HSE12 predicts that Mn2FeGe3 in Cmmm has a DOS within ~0.4 eV of E_F of 0.314 states/eV per atom, a spin polarization ratio near the Fermi energy of 4.07 % and a largest local magnetic moment (spin contribution) of 3.648 μ_B.
AM05 gives monoclinic VZn2Ga in C2/m a DOS within ~0.4 eV of E_F of 0.433 states/eV per atom.
SCAN predicts that Ru3TiAl2 in P-3m1 has a DOS within ~0.4 eV of E_F of 0.585 states/eV per atom.
rev-vdW-DF2 predicts that triclinic In3Au6BiSb2 in P1 has a DOS within ~0.4 eV of E_F of 0.392 states/eV per atom.
DFT (LDA) predicts that tetragonal Zr8LiPdAg2 in I4/mmm (+4.5% shear strain between [100] and [001]) has a DOS within ~0.4 eV of E_F of 0.794 states/eV per atom.
DFT-PBEsol predicts that orthorhombic CrFe5Pd4 in Cmmm (remark: doubtful) has a DOS within ~0.4 eV of E_F of 0.969 states/eV per atom, a spin polarization ratio near the Fermi energy of -31.60 %, a Hill shear modulus of 67.17 GPa, a VRH-averaged elastic modulus E of 180.4 GPa, a maximum phonon frequency at Γ (simulation cell) of 293.4 cm^-1 and a largest local magnetic moment (spin contribution) of 2.453 μ_B.
DFT (LDA) predicts that hexagonal aluminum diboride in P6/mmm has a DOS within ~0.4 eV of E_F of 0.122 states/eV per atom.
DFT-PBEsol predicts that tetragonal Fe3RuCu2Al6 in I4mm has a DOS within ~0.4 eV of E_F of 0.776 states/eV per atom, a spin polarization ratio near the Fermi energy of -4.84 %, a Hill shear modulus of 96.09 GPa, a VRH-averaged elastic modulus E of 243.0 GPa, a maximum phonon frequency at Γ (simulation cell) of 380.1 cm^-1 and a largest local magnetic moment (spin contribution) of 0.116 μ_B.